DFT results

Task: estimate the DD-r2SCANH with spin-orbit coupling result for NbMgO3F (Pc).
Answer: bandgap difference (lowest direct − fundamental, DD-r2SCANH) 0.13 eV

Task: estimate the DD-r2SCANH with spin-orbit coupling result for BaSi2O5 (Pnma).
Answer: bandgap difference (lowest direct − fundamental, DD-r2SCANH) 0.16 eV

Q: What does DD-r2SCANH with spin-orbit coupling give for RbScF4 (P4/mbm)?
A: The bandgap difference (lowest direct − fundamental, DD-r2SCANH) is 0.00 eV.

Q: What does DD-r2SCANH give for antifluorite potassium sulfide?
A: The bandgap difference (lowest direct − fundamental, DD-r2SCANH) is 0.20 eV.